DFT results

- Cd6MgMnS4Se4 in No. 10: r²SCAN heat of formation -0.81 eV atom⁻¹
- MgCu2SnTe4 in P-42m: rMS-RPBEl heat of formation -0.30 eV atom⁻¹